First-principles data

At the LAK level, HfZrO4 [P4/nbm] (remark: doubtful: it includes the strain energy of another functional's geometry) shows a ΔE_mix vs. P4/nbm ZrO2 and P4/nbm HfO2 of 5.629 meV per atom.